- Sn2S3Se (space group Cm), -0.75% biaxial strain in the (100) plane: r2SCAN+D3(BJ) cell volume per atom 23.7 Å3/atom
- Ni2 O6 Sb1 V1 (space group #146): PBE+U cell volume per atom 10.8 Å3/atom
- Ge1 O6 Si2 (space group #5), (001) biaxial strain, ε = +0.5%: rigid-ion Morse (force field) cell volume per atom 13.9 Å3/atom
- O6 Ru1 Sr2 Zr1 (space group #87), at 4.5 GPa: r2SCAN cell volume per atom 12.7 Å3/atom